{"compound": "gas-phase dissociative ionization e⁻ + InMeEt → InEt + CH3⁺ + 2 e⁻", "method": "PBE0-D3(BJ)//ωB97X-D3(BJ)", "remark": "not checked against measurements", "thermochemical threshold energy at 0 K [eV]": 11.17}
{"compound": "clean Ru(0001)", "system": "reaction Ru(EtCp)2 → C14H17Ru* + H* (by C-H scission; Ru(EtCp)2 = bis(ethylcyclopentadienyl)ruthenium) at a full inhibitor layer of aniline (bound by aniline → C6H6N* + ½ H2; 1.9 per nm²), less one molecule per cell,, A = 1.57 nm², P = 10 Pa", "method": "transition-state theory on rev-vdW-DF2//r2SCAN+rVV10", "remark": "not checked against measurements; with estimated vibrations", "Arrhenius activation energy of the reaction from the adsorbed state (250 °C) [eV]": 0.39, "log10 of the rate constant of the reaction from the adsorbed state in s⁻¹ (250 °C)": 9.3, "log10 of the reverse rate constant in s⁻¹ (250 °C)": 6.8, "log10 of the reaction probability per collision (250 °C)": 0.0}
{"compound": "gas-phase reaction HMe-amd → CH3NC(CH3)NH + CH3", "system": "HMe-amd: N,N'-dimethylacetamidine", "method": "optB88-vdW//PBE0-D3(BJ)", "remark": "not checked against measurements", "reaction enthalpy at 298 K [kJ/mol]": 316.2}
{"compound": "surface reaction H2(ad) → 2 H(ad) on Mo(110) with coadsorbed (CH3)3CN (1.7 nm⁻²)", "system": "A = 1.75 nm²", "method": "rev-vdW-DF2", "H-H distance in the transition state (breaking bond) [Å]": 1.07, "magnitude of the transition state's imaginary frequency (rigid slab) [cm-1]": 824, "net Bader charge on the adsorbate in the transition state [e]": -0.34}
{"compound": "amorphous Si3N4 with 4.3 NH2 and 4.3 NH per nm²", "system": "reaction N-H* + HfCl4 → N-HfCl3* + HCl at a full inhibitor layer of methanesulfonic acid (bound by MeSO3H + NH2* → CH3SO3* + NH3; 3.4 per nm²), less one molecule per cell,, 1.16 nm² cell, gas at 10 Pa", "method": "transition-state theory on HSE06-D3(BJ)//r2SCAN+rVV10", "remark": "not checked against measurements; an unconfirmed saddle; its edge-sharing tetrahedra may be unusually reactive; one patch of a glass that a learned potential made; the slab has a lower form; with estimated vibrations", "Arrhenius activation energy of the reaction from the adsorbed state (250 °C) [eV]": 1.23, "log10 of the rate constant of the reaction from the adsorbed state in s⁻¹ (250 °C)": 1.2, "log10 of the reverse rate constant in s⁻¹ (250 °C)": 7.5, "log10 of the reaction probability per collision (250 °C)": -3.6}
{"compound": "a-InGaZnO4 (cooling rate 3 K/ps)", "system": "O atom (bonded to 1 In, 1 Ga and 2 Zn at 1.87 to 2.24 Å), quenched structure 2, no defects", "method": "LAK on r2SCAN geometries", "remark": "such values missed their lab check; a learned potential made the glass", "quadrupole coupling C_Q of ¹⁷O [MHz]": -2.87}
{"compound": "aqueous [FeCl4]²⁻", "system": "tetrahedral, quintet", "method": "ωB97M-V/SMD//B3LYP-D4 with 12 explicit outer waters", "total intrinsic atomic orbital charge on the outer waters [e]": -0.46}
{"compound": "Si–H bond-breaking reaction of SiH(SiH3)2–H, a cluster model for Si, with F⁻(aq)", "system": "explicit solvation by 3 further H2O, 1 mol dm⁻³ etchant, by an associative mechanism", "method": "r2SCAN-D4/SMD//B3LYP-D4", "remark": "this method missed its lab check", "Gibbs energy of the reactant complex relative to the separated reactants (25 °C) [kJ/mol]": 33.9, "Gibbs energy of the first transition state relative to the separated reactants (Si-F forms, 25 °C) [kJ/mol]": 68.2, "Gibbs energy of the intermediate relative to the separated reactants (adduct, 25 °C) [kJ/mol]": 55.8, "Gibbs energy of the second transition state relative to the separated reactants (Si-H breaks and H transfer, 25 °C) [kJ/mol]": 100.6, "Gibbs energy of the product complex relative to the separated reactants (25 °C) [kJ/mol]": -5.5}
{"compound": "α-quartz SiO2", "system": "H-C pair (H_i–C_O), q = 0, S = 1/2, approximately C1 symmetry", "method": "PBEsol on HSE06 geometries", "net spin on all the C atoms [electrons]": 0.75, "net spin on all the H atoms [electrons]": 0.07, "net spin on all the O atoms [electrons]": 0.14, "net spin on all the Si atoms [electrons]": 0.05}
{"compound": "CH3O adsorbed on the Rh (111) facet", "method": "r2SCAN+rVV10//rev-vdW-DF2", "remark": "the same calculation in rev-vdW-DF2 missed its lab check; the slab's lower magnetic state isn't used", "formation energy (against CH4(g), H2O(g) and H2(g)) [eV]": 0.79}
{"compound": "4H-SiC", "system": "Cl replacing C (Cl_C), 4H polytype, charge 0, spin 1/2, on the hexagonal site of C, about Cs symmetry, nucleus: C with 4 Si at 1.88 to 1.89 Å, 4.38 Å from the atom with the most spin, mean of 2 alike", "method": "r2SCAN on HSE06 geometries", "net spin on the atom (in its Voronoi cell) [electrons]": 0.016}
{"compound": "one Ni atom on unsupported perfect graphene", "method": "HSE06+rVV10 on r2SCAN+rVV10 geometries", "remark": "the same calculation in r2SCAN+rVV10 missed its lab check", "binding energy (at its deepest site, against the free atom, positive if bound) [eV]": 0.57, "energy relative to the free atom (at the transition state for passing through) [eV]": 8.62}
{"compound": "otherwise H-covered Si(110)", "system": "reaction GeH4(g) → GeH3* + H* (dissociative adsorption) at two top atoms that surface each other across a trough (bare Si and bare Si), 1.25 nm² cell", "method": "r2SCAN+rVV10", "remark": "not checked against measurements", "adsorption energy before reaction (negative if bound) [eV]": -0.10, "reaction energy (from the separated reactants to the product) [eV]": -2.49}
{"compound": "gaseous Ti(OtBu)⁻", "system": "triplet, anion of: (tert-butoxo)titanium", "method": "ωB97X-D3(BJ)", "zero-point energy [eV]": 3.395}
{"compound": "α-Al2O3", "space_group": "R-3c", "system": "Cu-N pair (Cu_i–N_O), most stable geometry for each charge state", "method": "HSE06", "remark": "not checked against measurements", "change in formation energy at a hydrostatic volume change of -1.5% (charge 0) [meV]": 306, "change in formation energy at a hydrostatic volume change of +1.5% (charge 0) [meV]": -297, "change in formation energy at -2% biaxial strain in the (001) plane (charge 0) [meV]": 443, "change in formation energy at +2% biaxial strain in the (001) plane (charge 0) [meV]": -415, "change in formation energy at -1% strain under uniaxial stress along [100] in the most favourable orientation (charge 0) [meV]": 69, "change in formation energy at +1% strain under uniaxial stress along [100] in the most favourable orientation (charge 0) [meV]": -89}
{"compound": "amorphous In-Ga-Zn oxide (In:Ga:Zn = 1:1:4)", "system": "O atom (neighbours Ga at 1.84 Å (which has 4 O), Zn at 1.91 Å (4 O), Zn at 1.94 Å (4 O)), defect-free, quenched sample 4, 1 eV broadening, energy scale calibrated to ZnO's measured peak", "method": "r2SCAN with a full core hole", "remark": "not checked against measurements; a learned potential made the glass", "peak cross-section of the O K-edge absorption (1st of 2 peaks) [Mb]": 0.89, "peak cross-section of the O K-edge absorption (2nd of 2 peaks) [Mb]": 1.24}